* Mg2GeO2Se2 (space group Cm), -3% uniaxial strain along [010]: vdW-DF-C09 calculated E<sub>g</sub> (direct) 0.516 eV
* Zr<sub>6</sub>AlSb (space group C2/m, #12), +2% biaxial strain parallel to (001): SevenNet-l3i5 (machine-learned potential) atomic volume 22.2 A^3/atom
* V6AlSb (space group Pm-3), on the lattice of V6AlAs: DFT-PBEsol N(E) within ~0.2 eV of E<sub>F</sub> 1.455 states/eV per atom, maximum local spin moment 0.001 Bohr magnetons
* Pb<sub>2</sub>ZrGeO<sub>6</sub> (space group Pmm2, #25): SevenNet-0+D3(BJ) (machine-learned potential) atomic volume 13.9 A^3/atom
* ordered ZnS<sub>0.6</sub>Te<sub>0.4</sub> (space group I-4m2, #119): DFT-PBE D<sub>calc</sub> 4.763 g/cm^3, ⟨d<sub>NN</sub>⟩ 2.467 Å, unit cell dimension a 4.079 Å, lattice constant c 28.43 Å, average distance from the Zn site to its 4 nearest neighbors 2.490 Å
* GaAl<sub>2</sub>N<sub>3</sub> (space group P6<sub>3</sub>mc, #186): DFT-r2SCAN hole effective mass (harmonic mean over directions) 0.795 m_0
* Hf<sub>2</sub>TiMoSi<sub>4</sub> (space group Pm, #6), -1% biaxial strain parallel to (001): SevenNet-l3i5 (machine-learned potential) atomic volume 15.7 A^3/atom
* CoV2S2Se2 (space group Cm), +1% biaxial strain in the (001) plane: PET-OMat-S (machine-learned potential) atomic volume 15.9 A^3/atom